[DFT-r2SCAN] VP2 (space group C2/m): solar absorptance of an opaque sample = 52 %, light transmittance τv of a 10 nm layer = 22 %, hyperbolic bandwidth = 0.00 eV, average interband ε₂ between 800 and 2500 nm = 17
[DFT-r2SCAN] Ca2GeN2 (space group Cmce): solar absorptance of an opaque sample = 72 %, light transmittance τv of a 10 nm layer = 76 %, hyperbolic bandwidth = 0.80 eV, average interband ε₂ between 800 and 2500 nm = 5.0
[r2SCAN+U] YCr2O6 (space group P-31m): solar absorptance of an opaque sample = 75 %, light transmittance τv of a 10 nm layer = 73 %, hyperbolic bandwidth = 0.00 eV, average interband ε₂ between 800 and 2500 nm = 8.9
[DFT-r2SCAN] BaMgSn (space group P4/nmm): solar absorptance of an opaque sample = 55 %, light transmittance τv of a 10 nm layer = 21 %, hyperbolic bandwidth = 0.00 eV, average interband ε₂ between 800 and 2500 nm = 5.3
[DFT-r2SCAN] Sc3TlC (space group Pm-3m): solar absorptance of an opaque sample = 53 %, light transmittance τv of a 10 nm layer = 22 %, average interband ε₂ between 800 and 2500 nm = 15
[DFT-r2SCAN] Ba4CuSb3O12 (space group Im-3m): solar absorptance of an opaque sample = 86 %, light transmittance τv of a 10 nm layer = 88 %, average interband ε₂ between 800 and 2500 nm = 2.3
[r2SCAN+rVV10] Tl2GeAs2Te6 (space group P-3): solar absorptance of an opaque sample = 59 %, light transmittance τv of a 10 nm layer = 30 %, hyperbolic bandwidth = 0.00 eV, average interband ε₂ between 800 and 2500 nm = 13
[DFT-r2SCAN] YPTe (space group Pnma): solar absorptance of an opaque sample = 60 %, light transmittance τv of a 10 nm layer = 29 %, hyperbolic bandwidth = 0.00 eV, average interband ε₂ between 800 and 2500 nm = 6.2
[DFT-r2SCAN] MoGeAs (space group C2/m): solar absorptance of an opaque sample = 52 %, light transmittance τv of a 10 nm layer = 22 %, hyperbolic bandwidth = 0.00 eV, average interband ε₂ between 800 and 2500 nm = 18
[DFT-r2SCAN] Sr2Pd6AlAs (space group R-3m): solar absorptance of an opaque sample = 45 %, light transmittance τv of a 10 nm layer = 29 %, hyperbolic bandwidth = 0.00 eV, average interband ε₂ between 800 and 2500 nm = 36
[DFT-r2SCAN] YAuGe (space group P-62m): solar absorptance of an opaque sample = 48 %, light transmittance τv of a 10 nm layer = 22 %, hyperbolic bandwidth = 0.00 eV, average interband ε₂ between 800 and 2500 nm = 23
[r2SCAN+rVV10] ordered HgTe0.8S0.2 (space group R3m): solar absorptance of an opaque sample = 65 %, light transmittance τv of a 10 nm layer = 38 %, hyperbolic bandwidth = 0.00 eV, average interband ε₂ between 800 and 2500 nm = 4.6
[r2SCAN+rVV10] Ba3Ca2Sb4 (space group C2/m): solar absorptance of an opaque sample = 67 %, light transmittance τv of a 10 nm layer = 37 %, hyperbolic bandwidth = 0.00 eV, average interband ε₂ between 800 and 2500 nm = 1.0
[DFT-r2SCAN] ZrPtSi (space group Pnma): solar absorptance of an opaque sample = 48 %, light transmittance τv of a 10 nm layer = 22 %, hyperbolic bandwidth = 0.00 eV, average interband ε₂ between 800 and 2500 nm = 25
[DFT-r2SCAN] PuHSe (space group P-6m2): solar absorptance of an opaque sample = 75 %, light transmittance τv of a 10 nm layer = 74 %, average interband ε₂ between 800 and 2500 nm = 7.1
[DFT-r2SCAN] Ca2LaInO (space group P4/mmm): solar absorptance of an opaque sample = 55 %, light transmittance τv of a 10 nm layer = 32 %, hyperbolic bandwidth = 0.00 eV, average interband ε₂ between 800 and 2500 nm = 16
[r2SCAN+rVV10] Sn3Se2S (space group P-3m1): solar absorptance of an opaque sample = 43 %, light transmittance τv of a 10 nm layer = 11 %, hyperbolic bandwidth = 0.00 eV, average interband ε₂ between 800 and 2500 nm = 20
[r2SCAN+rVV10] CuAsBr (space group R-3m): solar absorptance of an opaque sample = 71 %, light transmittance τv of a 10 nm layer = 56 %, hyperbolic bandwidth = 0.00 eV, average interband ε₂ between 800 and 2500 nm = 5.1
[DFT-r2SCAN] SrMg5Sn3 (space group Cmcm): solar absorptance of an opaque sample = 46 %, light transmittance τv of a 10 nm layer = 12 %, hyperbolic bandwidth = 0.00 eV, average interband ε₂ between 800 and 2500 nm = 7.8
[r2SCAN+rVV10] CaInSb (space group Cmcm): solar absorptance of an opaque sample = 59 %, light transmittance τv of a 10 nm layer = 26 %, hyperbolic bandwidth = 0.00 eV, average interband ε₂ between 800 and 2500 nm = 2.8
[r2SCAN+rVV10] SrSbAs (space group P21/m): solar absorptance of an opaque sample = 54 %, light transmittance τv of a 10 nm layer = 48 %, hyperbolic bandwidth = 0.09 eV, average interband ε₂ between 800 and 2500 nm = 22
[DFT-r2SCAN] titanium(II) selenide (TiSe) (space group P-6m2): solar absorptance of an opaque sample = 51 %, light transmittance τv of a 10 nm layer = 25 %, hyperbolic bandwidth = 0.00 eV, average interband ε₂ between 800 and 2500 nm = 25
[DFT-r2SCAN] Zr2As2SeS (space group Imm2): solar absorptance of an opaque sample = 55 %, light transmittance τv of a 10 nm layer = 29 %, hyperbolic bandwidth = 0.24 eV, average interband ε₂ between 800 and 2500 nm = 11
[DFT-r2SCAN] SrCaAu2P2 (space group P-3m1): solar absorptance of an opaque sample = 61 %, light transmittance τv of a 10 nm layer = 27 %, hyperbolic bandwidth = 0.00 eV, average interband ε₂ between 800 and 2500 nm = 8.2